Relaxed structures from a DFT study of these cases:
- a Ge dangling bond (backed by two Si and one Ge) with Sb in place of the Ge near the interface of SiO2 on relaxed Si0.5Ge0.5(001)
- a Ge dangling bond (backed by two Si and one Ge) near the interface of SiO2 on relaxed Si0.5Ge0.5(001)

They can include metastable forms and reference structures, such as a clean host or a free molecule. Learned potentials proposed many of the starting structures, and made any amorphous part.

A periodic cell (Ge46H3O72SbSi89), relaxed in r2SCAN:
211
Lattice="11.1006 0 0 0 11.1006 0 0.0499 0.6202 30.3851" pbc="T T T"
O 10.413 5.559 0.125
O 10.931 0.348 0.327
O 5.368 9.176 0.409
Ge 6.624 1.159 0.534
Ge 1.673 7.331 0.493
O 3.515 10.942 0.477
Si 4.694 4.785 0.716
Si 6.617 6.296 0.746
Si 0.947 1.451 0.798
Si 9.908 10.263 0.821
Si 9.525 4.45 0.917
Si 5.851 8.299 1.717
Si 2.69 0.32 1.848
Ge 5.615 2.931 1.93
Si 2.847 5.746 1.882
Ge 0.094 8.567 1.941
Si 8.22 0.164 2.053
Ge 10.984 3.037 2.099
Si 8.191 5.644 2.331
Ge 4.231 7.187 3.234
Ge 4.113 1.592 3.303
Si 1.456 4.385 3.31
Si 6.97 9.744 3.308
Si 1.519 9.896 3.317
Ge 9.723 7.174 3.361
Ge 9.595 1.576 3.453
Si 6.927 4.167 3.559
Ge 5.526 11.184 4.65
Ge 0.029 0.132 4.705
Si 2.783 3.001 4.718
Ge 0.034 5.719 4.722
Ge 5.506 5.683 4.744
Si 2.855 8.535 4.705
Si 8.366 8.53 4.771
Si 8.325 2.92 4.925
Ge 1.427 1.573 6.099
Ge 1.46 7.131 6.1
Ge 6.991 7.084 6.11
Si 4.157 9.886 6.122
Si 9.722 9.891 6.139
Ge 6.929 1.462 6.158
Si 4.11 4.343 6.151
Si 9.735 4.349 6.154
Ge 0.038 2.98 7.521
Ge 5.547 2.959 7.509
Si 2.763 5.705 7.525
Si 8.35 5.689 7.512
Ge 0.039 8.531 7.516
Ge 5.583 8.53 7.493
Si 8.345 11.216 7.533
Si 2.788 11.251 7.492
Ge 4.131 1.558 8.907
Ge 9.709 1.556 8.893
Si 1.423 4.342 8.919
Si 6.992 4.321 8.889
Ge 4.155 7.119 8.88
Ge 9.703 7.102 8.896
Si 1.445 9.9 8.907
Si 6.983 9.873 8.91
Si 2.792 2.99 10.289
Si 8.362 2.971 10.277
Ge 5.568 5.695 10.26
Ge 11.1 5.681 10.303
Si 2.808 8.528 10.283
Si 8.327 8.507 10.271
Ge 0.034 11.261 10.301
Ge 5.578 11.258 10.29
Si 9.69 9.863 11.617
Ge 1.445 1.608 11.708
Ge 7.006 1.585 11.683
Si 9.692 4.314 11.699
Si 4.159 4.352 11.656
Ge 1.454 7.085 11.664
Ge 6.962 7.11 11.678
Si 4.167 9.897 11.668
Ge 5.605 3.063 13.05
Si 8.303 5.677 13.05
Ge 11.086 8.495 12.981
Si 8.377 11.228 13.017
Si 2.843 11.283 13.047
Ge 0.032 3.018 13.132
Si 2.794 5.655 13.077
Ge 5.537 8.523 13.082
Si 1.389 9.899 14.285
Ge 4.251 1.624 14.435
Ge 9.677 1.568 14.437
Ge 9.736 7.008 14.395
Si 7.018 9.873 14.399
Si 6.941 4.424 14.534
Ge 4.077 7.119 14.482
Si 1.451 4.37 14.569
Si 8.417 8.494 15.711
Si 8.373 3.038 15.798
Si 2.611 8.536 15.762
Ge 0.085 11.272 15.767
Ge 5.702 11.27 15.811
Si 2.809 2.92 15.912
Ge 11.117 5.724 15.985
Ge 5.512 5.847 15.983
Si 10.199 9.447 16.917
Ge 3.726 10.303 16.865
Si 2.002 0.913 16.991
Si 7.1 1.615 17.131
Si 0.789 7.757 17.092
Si 6.985 7.367 17.19
Si 4.142 4.352 17.304
Sb 9.954 3.97 17.538
O 8.214 0.913 18.163
O 6.388 8.588 18.188
H 3.931 9.943 18.334
Si 5.521 2.783 18.4
O 3.128 5.101 18.434
O 7.651 6.444 18.393
O 9.775 9.875 18.469
O 1.877 0.806 18.664
O 0.93 7.723 18.773
O 4.338 1.774 18.945
Si 8.914 11.019 19.204
Si 2.87 1.668 19.605
O 0.702 5.309 19.647
O 2.071 3.056 19.736
O 6.392 3.263 19.709
Si 2.174 4.641 19.67
Si 6.579 9.117 19.677
Si 8.236 6.462 19.859
Si 0.256 6.839 19.935
O 9.726 6.989 19.998
O 7.68 10.231 19.967
O 9.859 0.681 20.295
O 5.166 9.544 20.301
O 7.944 5.161 20.726
O 7.179 7.739 20.67
Si 6.586 4.273 20.923
O 5.364 5.331 20.907
O 3.197 1.105 21.081
O 2.775 5.065 21.116
O 3.822 7.43 21.109
O 0.746 7.28 21.412
Si 4.33 8.891 21.531
Si 4.035 5.902 21.603
Si 10.457 11.432 21.763
O 3.111 9.786 22.032
O 10.005 9.907 22.019
O 0.956 11.438 22.012
Si 2.549 11.306 22.236
O 6.706 3.445 22.283
Si 6.895 7.833 22.397
O 5.532 8.653 22.628
O 9.789 1.296 22.862
O 6.829 6.365 23.009
Si 0.566 6.969 22.981
O 8.116 8.568 23.049
O 4.156 5.802 23.21
O 11.005 5.524 23.277
Si 9.582 9.131 23.35
O 3.044 0.648 23.707
O 1.976 7.105 23.729
O 10.675 8.023 23.68
Si 6.491 3.037 23.825
O 5.1 2.263 23.983
O 7.635 1.986 24.247
Si 9.247 1.989 24.21
O 9.734 3.505 24.171
Si 3.202 6.333 24.413
Si 10.094 5.015 24.515
Si 7.15 5.902 24.552
O 9.41 10.048 24.636
O 6.555 4.405 24.714
O 8.75 5.899 24.681
Si 3.986 1.415 24.779
O 2.734 5.069 25.278
O 3.969 7.406 25.328
O 3.059 2.481 25.544
O 9.775 1.281 25.567
O 6.531 7 25.571
O 10.889 5.098 25.907
Si 10.069 10.821 25.869
O 4.673 11.524 25.868
O 0.574 10.594 25.977
Si 3.14 3.895 26.3
Si 5.209 7.578 26.35
O 5.253 9.135 26.793
O 4.594 4.165 26.943
Si 4.459 10.518 27.136
O 9.406 10.244 27.227
O 2.859 10.269 27.253
Si 1.384 10.888 27.363
O 2.132 3.857 27.529
Si 10.605 5.03 27.494
O 1.322 1.373 27.616
O 5.006 6.67 27.666
O 9.096 5.536 27.812
O 10.784 3.503 28.048
Si 5.165 5.116 28.118
O 0.565 6.036 28.2
Si 1.15 2.83 28.273
O 6.709 4.667 28.261
Si 10.116 9.689 28.578
O 0.576 10.167 28.563
O 4.946 11.136 28.561
O 10.186 8.091 28.719
Si 7.975 5.371 28.968
Si 0.151 7.05 29.402
O 4.403 4.96 29.533
O 7.435 6.768 29.633
H 7.384 2.285 29.67
O 1.568 2.771 29.82
O 9.299 10.3 29.82
O 8.591 4.419 30.141
Si 5.026 11.256 30.204
H 2.748 8.951 30.346

A periodic cell (Ge46H3O72SbSi89, charge +1, net moment 1 μB), relaxed in HSE06:
211
Lattice="11.1006 0 0 0 11.1006 0 0.0499 0.6202 30.3851" pbc="T T T"
O 10.396 5.579 0.154
O 10.924 0.34 0.359
O 5.371 9.171 0.426
Ge 6.627 1.152 0.538
Ge 1.671 7.324 0.509
O 3.524 10.934 0.499
Si 4.695 4.795 0.742
Si 0.944 1.444 0.796
Si 6.618 6.294 0.776
Si 9.906 10.252 0.838
Si 9.521 4.457 0.936
Si 5.85 8.3 1.732
Si 2.689 0.321 1.852
Ge 5.619 2.927 1.934
Si 2.846 5.747 1.903
Ge 0.097 8.561 1.958
Si 8.217 0.158 2.063
Ge 10.992 3.039 2.104
Si 8.19 5.642 2.356
Ge 4.227 7.193 3.246
Ge 4.111 1.597 3.308
Si 1.459 4.383 3.323
Si 6.971 9.742 3.319
Si 1.52 9.9 3.325
Ge 9.723 7.177 3.375
Ge 9.594 1.579 3.455
Si 6.923 4.16 3.569
Ge 0.027 0.135 4.705
Si 2.784 3.004 4.726
Ge 0.031 5.717 4.729
Ge 5.505 5.684 4.746
Si 2.855 8.542 4.713
Ge 5.523 11.184 4.65
Si 8.365 8.532 4.782
Si 8.326 2.92 4.931
Ge 1.427 1.572 6.102
Ge 1.46 7.131 6.101
Ge 6.991 7.082 6.113
Si 4.156 9.891 6.128
Si 9.722 9.896 6.141
Ge 6.928 1.46 6.158
Si 4.109 4.347 6.154
Si 9.731 4.352 6.16
Si 2.788 0.152 7.496
Ge 0.038 2.983 7.52
Ge 5.549 2.962 7.506
Si 2.763 5.706 7.524
Si 8.347 5.692 7.52
Ge 0.04 8.535 7.514
Ge 5.584 8.533 7.491
Si 8.344 11.216 7.533
Ge 4.133 1.563 8.906
Ge 9.708 1.558 8.889
Si 1.425 4.344 8.916
Si 6.988 4.321 8.891
Ge 4.153 7.123 8.875
Ge 9.703 7.112 8.897
Si 1.447 9.899 8.906
Si 6.984 9.875 8.907
Si 2.791 2.994 10.286
Si 8.361 2.972 10.27
Ge 5.561 5.698 10.255
Ge 11.104 5.687 10.296
Si 2.81 8.531 10.28
Si 8.325 8.517 10.271
Ge 0.034 11.262 10.294
Ge 5.581 11.259 10.285
Si 9.69 9.875 11.618
Ge 1.45 1.602 11.7
Ge 7.008 1.589 11.68
Si 9.692 4.319 11.681
Si 4.15 4.356 11.655
Ge 1.457 7.089 11.663
Ge 6.956 7.115 11.667
Si 4.169 9.898 11.661
Ge 5.594 3.058 13.037
Si 8.303 5.677 13.023
Ge 11.093 8.508 12.972
Si 8.371 11.231 13.022
Si 2.849 11.278 13.04
Ge 0.035 3.026 13.108
Si 2.799 5.667 13.084
Ge 5.536 8.525 13.076
Si 1.403 9.897 14.283
Ge 4.255 1.613 14.427
Ge 9.707 1.561 14.423
Ge 9.721 7.024 14.36
Si 7.021 9.868 14.397
Si 6.924 4.444 14.496
Ge 4.087 7.124 14.491
Si 1.464 4.349 14.552
Si 8.304 2.999 15.733
Si 8.421 8.494 15.707
Si 2.614 8.538 15.763
Ge 0.107 11.265 15.763
Ge 5.705 11.263 15.803
Si 2.829 2.913 15.902
Ge 0.046 5.779 15.924
Ge 5.524 5.839 15.982
Si 10.197 9.457 16.911
Ge 3.74 10.296 16.863
Si 2.028 0.904 16.99
Si 7.085 1.599 17.146
Si 0.796 7.784 17.11
Si 7.02 7.336 17.194
Si 4.145 4.345 17.293
Sb 9.991 3.932 17.406
O 8.233 0.941 18.163
O 6.404 8.531 18.194
H 3.939 9.947 18.335
Si 5.51 2.783 18.406
O 3.125 5.103 18.4
O 7.752 6.418 18.37
O 9.767 9.891 18.453
O 1.887 0.81 18.656
O 0.92 7.731 18.781
O 4.335 1.782 18.959
Si 8.913 11.027 19.205
Si 2.861 1.682 19.608
Si 2.178 4.653 19.644
O 0.702 5.316 19.605
O 2.055 3.07 19.682
O 6.398 3.3 19.681
Si 6.578 9.108 19.666
Si 8.23 6.492 19.885
Si 0.263 6.838 19.948
O 7.665 10.234 19.931
O 9.735 6.97 20.004
O 9.854 0.676 20.301
O 5.161 9.526 20.27
O 7.937 5.166 20.707
O 7.191 7.741 20.661
Si 6.577 4.283 20.923
O 5.36 5.342 20.912
O 3.171 1.149 21.091
O 2.782 5.07 21.08
O 3.818 7.438 21.115
O 0.753 7.251 21.424
Si 4.329 8.901 21.519
Si 4.026 5.91 21.604
Si 10.457 11.437 21.774
O 3.124 9.816 22.004
O 10.002 9.917 22.034
O 0.955 11.437 22.006
Si 2.546 11.325 22.241
O 6.696 3.435 22.262
Si 6.892 7.844 22.408
O 5.538 8.677 22.602
O 9.797 1.307 22.864
O 6.817 6.378 23.007
Si 0.561 6.96 22.999
O 8.117 8.578 23.033
O 4.124 5.799 23.205
O 11 5.521 23.293
Si 9.579 9.135 23.36
O 3.041 0.652 23.711
O 1.964 7.107 23.748
O 10.664 8.02 23.669
Si 6.489 3.029 23.81
O 5.119 2.222 23.964
O 7.653 2.011 24.235
Si 9.262 1.988 24.222
O 9.786 3.488 24.204
Si 3.193 6.333 24.426
Si 10.095 5.01 24.534
Si 7.135 5.894 24.548
O 6.523 4.404 24.685
O 8.73 5.864 24.665
O 9.397 10.028 24.654
Si 3.996 1.409 24.782
O 2.739 5.073 25.294
O 3.976 7.404 25.323
O 3.092 2.497 25.533
O 9.762 1.258 25.571
O 6.527 6.995 25.563
O 10.869 5.137 25.928
Si 10.057 10.803 25.886
O 4.665 11.518 25.875
O 0.559 10.573 25.984
Si 3.147 3.897 26.313
Si 5.21 7.579 26.351
O 5.249 9.134 26.788
O 4.588 4.174 26.975
Si 4.452 10.511 27.142
O 9.398 10.235 27.244
O 2.853 10.265 27.253
Si 1.377 10.879 27.362
O 2.123 3.841 27.525
Si 10.593 5.028 27.513
O 1.315 1.365 27.596
O 5.016 6.675 27.666
O 9.088 5.53 27.842
O 10.776 3.491 28.029
Si 5.163 5.129 28.141
O 0.556 6.014 28.236
Si 1.137 2.815 28.259
O 6.701 4.669 28.293
Si 10.118 9.683 28.59
O 0.573 10.17 28.568
O 4.936 11.118 28.571
O 10.199 8.088 28.723
Si 7.969 5.369 28.998
Si 0.144 7.043 29.421
O 4.402 4.997 29.556
H 7.393 2.283 29.679
O 7.428 6.762 29.667
O 1.545 2.748 29.807
O 9.307 10.286 29.838
O 8.589 4.42 30.168
Si 5.026 11.244 30.212
H 2.749 8.941 30.361

A periodic cell (Ge46H3O72SbSi89), relaxed in HSE06:
211
Lattice="11.1006 0 0 0 11.1006 0 0.0499 0.6202 30.3851" pbc="T T T"
O 10.42 5.564 0.145
O 10.947 0.359 0.351
O 5.374 9.183 0.421
Ge 6.645 1.156 0.53
Ge 1.683 7.32 0.499
O 3.541 10.957 0.464
Si 4.7 4.791 0.727
Si 0.96 1.47 0.793
Si 6.62 6.302 0.764
Si 9.93 10.268 0.828
Si 9.52 4.458 0.921
Si 5.854 8.306 1.722
Si 2.71 0.33 1.826
Ge 5.634 2.93 1.925
Si 2.854 5.744 1.896
Ge 0.111 8.566 1.946
Si 8.232 0.161 2.057
Ge 10.986 3.043 2.107
Si 8.196 5.65 2.344
Ge 4.235 7.192 3.238
Ge 4.126 1.596 3.297
Si 1.463 4.384 3.318
Si 6.982 9.742 3.31
Si 1.537 9.905 3.308
Ge 9.733 7.18 3.366
Ge 9.601 1.577 3.458
Si 6.936 4.164 3.56
Ge 5.533 11.182 4.645
Ge 0.039 0.13 4.698
Si 2.79 2.998 4.717
Ge 0.038 5.718 4.725
Ge 5.512 5.682 4.739
Si 2.863 8.542 4.704
Si 8.372 8.529 4.776
Si 8.331 2.921 4.931
Ge 1.435 1.566 6.098
Si 4.116 4.341 6.146
Ge 1.467 7.131 6.096
Ge 6.996 7.078 6.11
Si 4.164 9.886 6.122
Si 9.731 9.891 6.135
Ge 6.935 1.457 6.156
Si 9.739 4.349 6.16
Ge 0.044 2.973 7.52
Ge 5.551 2.955 7.505
Si 2.77 5.699 7.517
Si 8.351 5.687 7.519
Ge 0.043 8.528 7.513
Ge 5.587 8.525 7.492
Si 2.794 11.244 7.493
Si 8.352 11.21 7.529
Ge 9.714 1.547 8.892
Ge 4.137 1.552 8.906
Si 1.434 4.336 8.912
Si 6.993 4.311 8.89
Ge 4.157 7.11 8.877
Ge 9.704 7.106 8.898
Si 1.451 9.89 8.906
Si 6.99 9.869 8.905
Si 2.797 2.983 10.285
Si 8.363 2.959 10.272
Ge 5.567 5.685 10.259
Ge 11.103 5.671 10.288
Si 2.808 8.515 10.281
Si 8.328 8.512 10.276
Ge 0.037 11.246 10.3
Ge 5.585 11.248 10.286
Si 9.69 9.866 11.635
Ge 1.453 1.591 11.699
Ge 7.01 1.576 11.685
Si 4.159 4.338 11.659
Si 9.699 4.304 11.682
Ge 1.443 7.073 11.659
Ge 6.965 7.102 11.669
Si 4.175 9.877 11.658
Si 8.316 5.665 13.026
Ge 11.076 8.476 12.989
Si 8.372 11.229 13.042
Si 2.851 11.26 13.029
Ge 0.032 3.003 13.114
Ge 5.608 3.045 13.054
Si 2.785 5.645 13.067
Ge 5.54 8.505 13.079
Si 1.395 9.883 14.265
Ge 4.258 1.583 14.422
Ge 9.702 7.002 14.409
Si 7.03 9.843 14.406
Ge 9.694 1.566 14.457
Si 6.942 4.447 14.509
Ge 4.073 7.09 14.466
Si 1.465 4.329 14.551
Si 2.62 8.525 15.724
Si 8.318 3.024 15.794
Si 8.384 8.463 15.762
Ge 0.083 11.221 15.758
Ge 5.712 11.239 15.801
Si 2.823 2.873 15.887
Ge 0.066 5.751 15.949
Ge 5.517 5.834 15.954
Si 10.191 9.414 16.94
Ge 3.743 10.264 16.856
Si 2.007 0.861 16.964
Si 7.123 1.558 17.148
Si 0.832 7.767 17.093
Si 4.219 4.261 17.239
Si 6.972 7.294 17.256
Sb 10.109 3.843 17.487
O 8.334 0.92 18.087
O 7.682 6.165 18.178
O 6.393 8.418 18.316
H 3.942 9.877 18.316
Si 5.489 2.639 18.4
O 3.284 5.071 18.366
O 9.794 9.855 18.481
O 1.825 0.761 18.623
O 1.046 7.672 18.743
O 4.319 1.566 18.814
Si 8.818 5.449 19.065
Si 8.899 10.993 19.196
O 0.893 5.215 19.538
Si 2.882 1.561 19.553
O 2.22 3.013 19.629
Si 2.369 4.59 19.616
O 9.838 6.602 19.6
O 6.169 3.127 19.788
Si 0.333 6.705 19.827
Si 6.552 9.067 19.79
O 7.589 10.297 19.844
O 9.829 0.658 20.299
O 5.104 9.597 20.316
O 8.096 4.787 20.365
Si 6.666 4.211 20.856
O 5.545 5.371 20.931
O 7.059 7.953 20.867
O 3.153 1.033 21.039
O 2.973 5.002 21.044
O 3.885 7.417 21.11
O 0.656 7.152 21.338
Si 4.177 5.902 21.584
Si 4.316 8.907 21.56
Si 10.408 11.4 21.777
O 3.024 9.74 22.02
O 9.919 9.887 22.017
O 0.909 11.41 22.023
Si 2.506 11.265 22.224
O 6.823 3.457 22.263
Si 6.826 7.957 22.47
O 5.417 8.727 22.755
O 9.753 1.279 22.869
Si 0.517 6.901 22.924
O 6.816 6.453 23.038
O 4.167 5.792 23.195
O 10.984 5.461 23.275
O 7.997 8.685 23.255
Si 9.527 9.107 23.36
O 10.596 7.947 23.576
O 3.042 0.652 23.669
O 1.937 7.057 23.658
Si 6.507 3.041 23.786
O 5.12 2.24 23.909
Si 9.237 1.97 24.228
O 9.758 3.469 24.211
O 7.629 1.996 24.277
Si 3.183 6.327 24.365
Si 10.07 4.993 24.523
Si 7.119 5.91 24.535
Si 4.005 1.412 24.729
O 6.513 4.41 24.668
O 8.717 5.852 24.69
O 9.555 10.019 24.654
O 2.735 5.065 25.247
O 3.928 7.399 25.306
O 3.104 2.49 25.511
O 9.771 1.262 25.581
O 6.497 6.961 25.605
O 4.668 11.523 25.84
O 10.865 5.121 25.914
Si 10.123 10.821 25.889
O 0.626 10.629 26.019
Si 3.149 3.9 26.272
Si 5.169 7.572 26.328
O 5.239 9.131 26.764
O 4.581 4.182 26.957
Si 4.48 10.525 27.116
O 9.448 10.243 27.241
O 2.889 10.289 27.303
Si 1.417 10.902 27.408
O 2.126 3.855 27.492
Si 10.595 5.036 27.495
O 1.347 1.38 27.673
O 4.949 6.692 27.667
O 9.094 5.544 27.839
O 10.786 3.51 28.044
Si 5.141 5.146 28.12
O 0.559 6.031 28.212
Si 1.156 2.852 28.272
O 6.688 4.708 28.277
O 4.997 11.131 28.545
Si 10.145 9.692 28.591
O 0.605 10.164 28.595
O 10.204 8.097 28.742
Si 7.963 5.39 28.98
Si 0.153 7.042 29.41
O 4.399 4.988 29.548
H 7.42 2.293 29.679
O 7.436 6.785 29.66
O 1.557 2.82 29.827
O 9.325 10.307 29.831
O 8.575 4.437 30.156
Si 5.048 11.254 30.185
H 2.764 8.936 30.358

A periodic cell (Ge46H3O72SbSi89, charge +2), relaxed in HSE06:
211
Lattice="11.1006 0 0 0 11.1006 0 0.0499 0.6202 30.3851" pbc="T T T"
O 10.409 5.576 0.16
O 10.929 0.34 0.367
O 5.372 9.169 0.426
Ge 6.626 1.15 0.529
Ge 1.671 7.326 0.494
O 3.527 10.932 0.502
Si 4.692 4.794 0.734
Si 0.945 1.449 0.793
Si 6.621 6.29 0.77
Si 9.906 10.253 0.831
Si 9.524 4.456 0.928
Si 5.851 8.3 1.73
Si 2.692 0.322 1.85
Ge 5.62 2.926 1.927
Si 2.841 5.749 1.896
Ge 0.097 8.559 1.952
Si 8.215 0.163 2.06
Ge 10.987 3.039 2.111
Si 8.195 5.644 2.355
Ge 4.22 7.196 3.236
Ge 4.111 1.603 3.302
Si 1.455 4.388 3.317
Si 6.972 9.744 3.313
Si 1.515 9.903 3.316
Ge 9.722 7.181 3.368
Ge 9.586 1.582 3.453
Si 6.922 4.163 3.558
Ge 5.522 11.188 4.649
Ge 0.026 0.137 4.705
Si 2.783 3.008 4.724
Ge 0.028 5.72 4.73
Ge 5.501 5.694 4.74
Si 2.851 8.546 4.712
Si 8.361 8.535 4.783
Si 8.318 2.926 4.935
Ge 1.425 1.577 6.096
Si 4.109 4.352 6.146
Ge 1.458 7.136 6.094
Ge 6.988 7.084 6.109
Si 4.154 9.895 6.121
Si 9.72 9.899 6.136
Ge 6.924 1.461 6.155
Si 9.723 4.358 6.158
Si 2.786 0.158 7.499
Ge 0.036 2.986 7.519
Ge 5.543 2.968 7.51
Si 2.764 5.713 7.524
Si 8.34 5.698 7.528
Ge 0.036 8.537 7.516
Ge 5.581 8.537 7.494
Si 8.342 11.219 7.536
Ge 4.133 1.562 8.907
Ge 9.704 1.565 8.883
Si 1.424 4.348 8.909
Si 6.981 4.322 8.893
Ge 4.152 7.129 8.873
Ge 9.7 7.119 8.9
Si 1.447 9.9 8.902
Si 6.98 9.88 8.906
Si 2.786 3.002 10.291
Si 8.358 2.973 10.273
Ge 5.552 5.702 10.266
Ge 11.105 5.692 10.297
Si 2.811 8.536 10.285
Si 8.321 8.526 10.28
Ge 0.029 11.266 10.293
Ge 5.58 11.262 10.294
Si 9.692 9.887 11.624
Ge 1.454 1.592 11.696
Ge 7.008 1.592 11.685
Si 9.69 4.324 11.674
Si 4.14 4.356 11.663
Ge 1.459 7.09 11.662
Ge 6.949 7.124 11.666
Si 4.168 9.9 11.665
Ge 5.59 3.06 13.04
Si 8.302 5.682 13.018
Ge 11.098 8.515 12.97
Si 8.365 11.238 13.041
Ge 0.028 3.031 13.107
Si 2.79 5.674 13.1
Ge 5.532 8.527 13.084
Si 2.851 11.28 13.051
Ge 9.719 7.035 14.343
Si 1.412 9.889 14.288
Ge 4.262 1.611 14.434
Ge 9.74 1.552 14.438
Si 7.022 9.863 14.406
Si 6.92 4.454 14.484
Ge 4.091 7.121 14.502
Si 1.462 4.32 14.557
Si 8.296 3.017 15.738
Si 8.427 8.488 15.711
Si 2.624 8.536 15.772
Ge 0.124 11.248 15.775
Ge 5.714 11.263 15.808
Si 2.84 2.905 15.911
Ge 11.126 5.795 15.93
Ge 5.53 5.833 15.988
Si 10.2 9.448 16.919
Ge 3.753 10.292 16.874
Si 2.041 0.896 17.004
Si 0.809 7.786 17.125
Si 7.094 1.595 17.157
Si 7.031 7.325 17.202
Si 4.151 4.343 17.298
Sb 9.993 3.943 17.357
O 8.252 0.941 18.156
O 6.415 8.523 18.191
H 3.957 9.942 18.342
Si 5.515 2.782 18.417
O 3.125 5.109 18.389
O 7.765 6.402 18.371
O 9.768 9.885 18.454
O 1.897 0.799 18.665
O 0.928 7.731 18.789
O 4.339 1.777 18.956
Si 8.917 11.024 19.21
Si 2.867 1.682 19.615
Si 2.179 4.653 19.636
O 0.701 5.313 19.589
O 2.058 3.07 19.657
O 6.408 3.302 19.682
Si 6.58 9.102 19.666
Si 8.231 6.493 19.893
O 7.661 10.237 19.922
Si 0.266 6.833 19.953
O 9.739 6.968 19.997
O 9.858 0.672 20.3
O 5.158 9.518 20.258
O 7.942 5.163 20.709
O 7.193 7.74 20.658
Si 6.579 4.284 20.93
O 5.362 5.341 20.906
O 3.177 1.164 21.099
O 2.785 5.066 21.069
O 3.814 7.436 21.108
O 0.757 7.239 21.426
Si 4.323 8.9 21.511
Si 4.026 5.909 21.6
Si 10.46 11.435 21.778
O 3.12 9.821 21.987
O 10.021 9.91 22.031
O 0.959 11.451 22.002
Si 2.548 11.329 22.242
O 6.69 3.433 22.266
Si 6.889 7.85 22.413
O 5.533 8.679 22.595
O 9.785 1.296 22.864
O 6.82 6.383 23.008
Si 0.561 6.95 23.004
O 8.113 8.596 23.023
O 4.121 5.797 23.199
O 11.008 5.508 23.293
Si 9.582 9.132 23.356
O 3.043 0.643 23.713
O 10.652 8.002 23.665
Si 6.484 3.029 23.816
O 1.963 7.107 23.753
O 5.111 2.23 23.97
O 7.645 2.006 24.237
Si 9.254 1.982 24.221
O 9.776 3.482 24.195
Si 3.194 6.33 24.424
Si 10.094 5 24.53
Si 7.139 5.894 24.55
O 6.524 4.406 24.687
O 8.735 5.863 24.661
O 9.408 10.024 24.651
Si 3.993 1.407 24.785
O 2.741 5.068 25.291
O 3.982 7.399 25.32
O 3.081 2.488 25.54
O 9.758 1.257 25.572
O 6.533 6.996 25.566
O 10.867 5.121 25.926
Si 10.058 10.803 25.884
O 4.664 11.515 25.877
O 0.56 10.578 25.99
Si 3.143 3.891 26.311
Si 5.213 7.576 26.349
O 5.248 9.13 26.792
O 4.583 4.165 26.976
Si 4.45 10.507 27.14
O 9.395 10.232 27.242
O 2.852 10.262 27.264
Si 1.377 10.877 27.369
O 2.118 3.843 27.524
Si 10.591 5.023 27.508
O 1.315 1.36 27.617
O 5.017 6.67 27.664
O 9.086 5.529 27.841
O 10.773 3.492 28.04
Si 5.159 5.124 28.136
O 0.55 6.016 28.229
Si 1.136 2.817 28.262
O 6.696 4.663 28.3
Si 10.112 9.682 28.586
O 0.569 10.161 28.573
O 4.938 11.117 28.57
O 10.184 8.087 28.734
Si 7.965 5.367 28.991
Si 0.138 7.043 29.412
O 4.397 4.998 29.554
H 7.393 2.291 29.676
O 7.428 6.761 29.666
O 1.544 2.761 29.814
O 9.303 10.291 29.836
O 8.587 4.422 30.168
Si 5.025 11.24 30.205
H 2.751 8.947 30.362
